Simulation summary

Compound; Space group; Method; Result
Hg3Se2Te; Imm2; PET-MAD-S 1.6 (machine-learned potential); "G_Hill 11.83 GPa; isotropic Young's modulus in the Voigt–Reuss–Hill (VRH) scheme 32.51 GPa; Poisson's ratio (Voigt–Reuss–Hill average) 0.374; longitudinal sound speed in the polycrystalline material 2.750 km/s; polycrystalline transverse sound velocity 1.235 km/s; Debye temperature (elastic) 131.1 K"
Al5Ga2P4Sb3; R3m; PET-OMat-S (machine-learned potential); "G_Hill 33.75 GPa; isotropic Young's modulus in the Voigt–Reuss–Hill (VRH) scheme 85.41 GPa; elastic stiffness coefficient c11 108.0 GPa; elastic stiffness coefficient c12 35.55 GPa; elastic stiffness coefficient c13 33.46 GPa; elastic stiffness coefficient c33 126.4 GPa"
In4P2AsSb; I-42m; PET-OMAD-S (machine-learned potential); "G_Hill 25.63 GPa; isotropic Young's modulus in the Voigt–Reuss–Hill (VRH) scheme 66.33 GPa; elastic stiffness coefficient c11 75.83 GPa; elastic stiffness coefficient c12 44.04 GPa; elastic stiffness coefficient c13 41.65 GPa; elastic stiffness coefficient c33 76.34 GPa"
ZnCd4S2Se3; Imm2; PET-OMat-S (machine-learned potential); "G_Hill 17.89 GPa; isotropic Young's modulus in the Voigt–Reuss–Hill (VRH) scheme 47.89 GPa; Poisson's ratio (Voigt–Reuss–Hill average) 0.338; longitudinal sound speed in the polycrystalline material 3.817 km/s; polycrystalline transverse sound velocity 1.887 km/s; Debye temperature (elastic) 210.3 K"
SrPbCu2Sb2; P-3m1; PET-OMat-S (machine-learned potential); "G_Hill 26.91 GPa; isotropic Young's modulus in the Voigt–Reuss–Hill (VRH) scheme 68.31 GPa; elastic stiffness coefficient c11 102.2 GPa; elastic stiffness coefficient c12 42.05 GPa; elastic stiffness coefficient c13 29.75 GPa; elastic stiffness coefficient c33 58.68 GPa"
Al3GaIn2Sb6; P-4m2; PET-OMAD-S+D3(BJ) (machine-learned potential); "G_Hill 24.41 GPa; isotropic Young's modulus in the Voigt–Reuss–Hill (VRH) scheme 63.31 GPa; elastic stiffness coefficient c11 91.37 GPa; elastic stiffness coefficient c12 22.96 GPa; elastic stiffness coefficient c13 41.64 GPa; elastic stiffness coefficient c33 72.18 GPa"
Al4PtRu3; Pmmm; MACE-MPA-0 (machine-learned potential); "G_Hill 121.9 GPa; isotropic Young's modulus in the Voigt–Reuss–Hill (VRH) scheme 307.1 GPa; Poisson's ratio (Voigt–Reuss–Hill average) 0.260; longitudinal sound speed in the polycrystalline material 6.396 km/s; polycrystalline transverse sound velocity 3.642 km/s; Debye temperature (elastic) 503.8 K"
In4TeSeS2; R3m; rVV10; "G_Hill 13.34 GPa; isotropic Young's modulus in the Voigt–Reuss–Hill (VRH) scheme 34.64 GPa; elastic stiffness coefficient c11 60.66 GPa; elastic stiffness coefficient c12 20.67 GPa; elastic stiffness coefficient c13 16.66 GPa; elastic stiffness coefficient c33 37.03 GPa"
Ca4AsSe2Cl; I4/mmm; DFT (PBEsol); "G_Hill 30.83 GPa; isotropic Young's modulus in the Voigt–Reuss–Hill (VRH) scheme 75.63 GPa; elastic stiffness coefficient c11 114.0 GPa; elastic stiffness coefficient c12 17.75 GPa; elastic stiffness coefficient c13 17.83 GPa"
GaZnIr2; P4/mmm; SevenNet-0 (machine-learned potential); "G_Hill 37.33 GPa; isotropic Young's modulus in the Voigt–Reuss–Hill (VRH) scheme 106.1 GPa; elastic stiffness coefficient c11 250.0 GPa; elastic stiffness coefficient c12 225.2 GPa; elastic stiffness coefficient c13 200.2 GPa; elastic stiffness coefficient c33 262.8 GPa"
InZn2Sb2; P-3m1; PET-OMat-S (machine-learned potential); "G_Hill 9.52 GPa; isotropic Young's modulus in the Voigt–Reuss–Hill (VRH) scheme 26.45 GPa; elastic stiffness coefficient c11 57.69 GPa; elastic stiffness coefficient c12 35.27 GPa; elastic stiffness coefficient c13 28.83 GPa; elastic stiffness coefficient c33 57.02 GPa"
Y2LaGaN; P4/mmm; PET-MAD-S 1.6 (machine-learned potential); "G_Hill 44.14 GPa; isotropic Young's modulus in the Voigt–Reuss–Hill (VRH) scheme 110.2 GPa; elastic stiffness coefficient c11 160.5 GPa; elastic stiffness coefficient c12 51.55 GPa; elastic stiffness coefficient c13 31.86 GPa; elastic stiffness coefficient c33 116.2 GPa"